Q: What does HSE give for Hg on C's site in C (space group Fd-3m) (charge 0, spin 1, about C2v symmetry, nucleus: C with 4 C at 1.50 to 1.57 Å, 1.5 Å from the atom with the most spin, mean of 2 alike)?
A: The principal ¹³C hyperfine coupling constant of smallest magnitude is -6.28 MHz, the principal ¹³C hyperfine coupling constant of intermediate magnitude is -7.81 MHz, the largest-magnitude principal value of the ¹³C hyperfine tensor is -9.24 MHz and the core-polarization contribution to the ¹³C isotropic hyperfine coupling constant is 0.45 MHz.

Q: What does DD-PBE0 on HSE06 geometries give for the germanium-sodium pair (Ge_Si–Na_i) in alpha-quartz silicon dioxide (space group P3221, trigonal) (charge 0, spin 1/2, about C1 symmetry, nucleus: O with 1 Si at 1.60 Å, 1 Ge at 1.84 Å and 1 Na at 2.34 Å, 1.84 Å from the atom with the most spin) (remark: this charge is never the stable one)?
A: The isotropic ¹⁷O hyperfine constant A_iso is -19.5 MHz, the axial component of the ¹⁷O hyperfine tensor, (A∥ − A_iso)/2 is -4.13 MHz, the ¹⁷O NQCC is -5.68 MHz and the Voronoi spin population of the atom is 0.023 electrons.

Task: estimate the r²SCAN-D4/SMD//B3LYP-D4 result for the aqueous Si(OH)2F-OSiH3 + HF2⁻ reaction (Si–O cleavage, SiO2 cluster model) (no explicit water beyond the model, etchant concentration 1 mol·L⁻¹, associative mechanism) (remark: this method missed its lab check; with so few waters the separated reactants lie too high, so the etchant seems too reactive).
Answer: Gibbs energy change ΔG for forming the prereaction complex from the separated reactants at 25 °C -19.1 kJ/mol, ΔG‡(TS1) vs. separated reactants (Si–F formation, 25 °C) 4.2 kJ/mol, G_rel of the intermediate (adduct, 25 °C, separated reactants as reference) -12.0 kJ/mol, Gibbs free energy of TS2 (Si–O bond cleavage with H transfer) relative to the separated reactants at 25 °C 15.6 kJ/mol and free energy of the product complex with respect to the isolated reactants at 25 °C -29.3 kJ/mol

Task: estimate the r²SCAN+rVV10//rev-vdW-DF2 result for CHNH2_ads → CNH2_ads + H_ads on aluminum-terminated NiAl(100) (remark: the same calculation in rev-vdW-DF2 missed its lab check).
Answer: Ea from the adsorbed reactant 1.49 eV

Task: estimate the r²SCAN ΔSCF result for a Ga atom (neighbours O at 1.90, 1.92, 2.00 and 2.00 Å; H at 1.61 Å; nearest metal Ga at 2.93 Å; 1.61 Å from the defect) at an O vacancy with one H 2.1 Å away (charge -1; as H on metal; the missing O was bonded to 3 Ga; the metals nearest to the vacant site are Ga at 1.5 Å, Ga at 1.6 Å, Ga at 2.1 Å, Ga at 3.2 Å and Zn at 3.3 Å) in amorphous Ga-Zn mixed oxide with a molar Ga-to-Zn ratio of 5:1 (remark: not checked against measurements; a learned potential made the glass; metals trap two of the electrons; without the cell's charged background, about 0.2 eV higher per unit of positive charge).
Answer: EB(Ga 2p) − ⟨EB(Ga 2p, defect-free film)⟩ -0.21 eV

Task: estimate the ωB97X-D3(BJ) result for the gas-phase ligand-exchange reaction RuO(CH3)2F2 + Al(CH3)3 → RuO(CH3)3F + Al(CH3)2F.
Answer: entropy of reaction at 298 K and 1 bar 6.9 J/(mol K) and vibrational zero-point term in ΔrH 5.7 kJ/mol

Q: What does rev-vdW-DF2 give for a single Ga atom adsorbed on the pristine β-Mo2N(001) surface (remark: the same calculation in r2SCAN+rVV10 missed its lab check on metal adatoms)?
A: The Ead, free-atom reference (negative for exothermic adsorption) is -3.425 eV.

Q: What does optB86b-vdW on r²SCAN geometries give for Hf on Si's site in Pd2Si (space group P-62m) (the lowest of the inequivalent sites, rich limits set by the pure elements or spontaneous vacancies, ignoring other compounds) (remark: not checked against measurements)?
A: The solution energy of Hf under Pd-rich conditions, relative to bulk Hf is -1.73 eV and the solution energy of Hf under Si-rich conditions, relative to bulk Hf is 0.29 eV.

Q: What does GGA-PBEsol give for palladium monosilicide (PdSi) (space group Pnma, orthorhombic) (structure type MnP, b < a < c, shear plane (101), shear direction [010], all other σij = 0)?
A: The Cauchy shear stress τ under 1.4% shear deformation is 1.22 GPa, the Cauchy shear stress τ under 3.5% shear deformation is 3.04 GPa, the Cauchy shear stress τ under 7% shear deformation is 5.94 GPa, the Cauchy shear stress τ under 10.5% shear deformation is 8.41 GPa, the Cauchy shear stress τ under 12.2% shear deformation is 9.34 GPa and the Cauchy shear stress τ under 14% shear deformation is 10.1 GPa.

Q: What does HSE give for the Si_Zr substitution in the TiN(001)/amorphous ZrO2/TiN(001) sandwich containing 5.2 extra O per nm² (2.5 Å from the outermost electrode layer at interface 1, site with 1 N + 6 O nearest neighbours, areal density 8.6×10¹³ cm⁻²) (remark: one site in one model)?
A: The Bader charge transfer from defect to electrode, in electrons gained by the electrode is -0.14 and the Bader charge on Si is 3.29 e.

Q: What does RPBE//rev-vdW-DF2 give for Si3H8(ads) → SiH3SiH2(ads) + SiH3(ads) on the Si-terminated (10-12) surface of TaSi2 at a N(CH3)2 precoverage of 3.9 nm⁻² (supercell area of 1.53 nm²) (remark: the surface itself rearranges; the layer rearranges into a higher form than its reference, and a lower one may exist; only an estimate, as no saddle converged; it binds differently on the clean surface; the clean surface's value is doubtful)?
A: The ΔΔE_TS (covered − clean, each vs. gas phase) is 2.51 eV.

Task: estimate the rev-vdW-DF2//r²SCAN+rVV10 result for the ligand transfer F* + SnCl4 → Cl* + SnFCl3, which hands Cl to a top Mg atom (originally bonded to 5 F) on MgF2(110) (1.58 nm² cell) (remark: not checked against measurements).
Answer: reactant adsorption energy before reaction (negative means binding) -0.96 eV, ΔE_rxn (separated reactants → adsorbed products, before desorption) -0.46 eV and overall reaction energy for the lowest-energy surface structure found, separated reactants to separated products 1.24 eV